Cr2IrTe6 (C2/m) was studied in r2SCAN+rVV10, where its shortest Ir–Te distance equals 2.66 Å and its shortest Cr–Te distance equals 2.70 Å.
Within r2SCAN+U+rVV10, K2NaFeCl6 (Fm-3m) is found to have a net magnetic moment μ of 0.00 μB per atom.
Mg6ZnFeO8 (magnesium zinc iron oxide) (Cmmm, #65) was studied in r2SCAN+U, where its elastic stiffness constant C44 equals 133 GPa, its elastic stiffness constant C55 equals 130 GPa and its elastic stiffness constant C66 equals 35.9 GPa.
Within DFT (r2SCAN), La3Ir2O (lanthanum iridium oxide) (C2/c, #15) is found to have a real part ε1 of the complex permittivity for 633 nm light of 4.7 and an optical dielectric constant (imaginary part, 633 nm) of 14.
the Ir-Cu-Zn compound IrCu4Zn (Cmmm, #65) was studied in DFT (r2SCAN), where its Ir 5d PDOS per atom integrated over occupied states equals 8.5, its centroid of the occupied Ir 5d PDOS (EF = 0) equals -2.52 eV, its Cu 3d PDOS per atom integrated over occupied states equals 9.8, its centroid of the occupied Cu 3d PDOS (EF = 0) equals -2.93 eV, its Zn 3d PDOS per atom integrated over occupied states equals 10 and its centroid of the occupied Zn 3d PDOS (EF = 0) equals -7.44 eV.
Pb2K2Ge2O7 (P-3, #147) was studied in r2SCAN shifted to the HSE06 gap, where its static index of refraction (electronic only) equals 1.88, its electronic contribution to the dielectric constant equals 3.53, its real refractive index (589 nm) equals 1.93, its long-wavelength birefringence equals 0.043, its refractive-index anisotropy at 589 nm equals 0.057 and its νd equals 22.
La2CuTe4 (lanthanum copper telluride) (P21/m, #11) was studied in r2SCAN+rVV10, where its mean atomic volume equals 30.1 Å^3/atom.
Within r2SCAN+rVV10, Y2ZrTe4 (C2/m) is found to have an elastic stiffness constant C44 of 20.6 GPa, an elastic stiffness constant C55 of 18.2 GPa, an elastic stiffness constant C66 of 45.6 GPa, an elastic stiffness constant C15 of -1.0 GPa, an elastic stiffness constant C25 of 4.4 GPa and an elastic stiffness constant C35 of 9.0 GPa.
Within r2SCAN+rVV10, PdNF (P-1, #2) is found to have a Drude plasma energy ħΩ_p of 1.46 eV, an rms band velocity at the Fermi level of 1.90 ×10⁵ m/s, a resistivity–mean free path product (ρλ) of 51.4 ×10⁻¹⁶ Ω m², a minimum unscreened plasma frequency of 0.86 eV, a largest principal value of ωp of 2.02 eV and a best-axis ρλ of 31.3 ×10⁻¹⁶ Ω m².
Within r2SCAN+rVV10, Na2PbPuCl8 (P2/m) is found to have a shortest Pu–Cl distance of 2.60 Å, a shortest Na–Cl distance of 2.68 Å and a shortest Pb–Cl distance of 2.76 Å.
Within DFT (r2SCAN), AgHg6F12 (silver mercury fluoride) (R-3, #148) is found to have a CIELAB lightness L* of 20, a color coordinate a* of -4, a CIELAB b* of -11 and a chroma (C*ab) of 12.
Within DFT (r2SCAN), the Ca-Pd-Ga compound Ca4Pd2Ga3 (C2/m, #12) is found to have a real part ε1 of the complex permittivity for 633 nm light of -9.9 and an optical dielectric constant (imaginary part, 633 nm) of 14.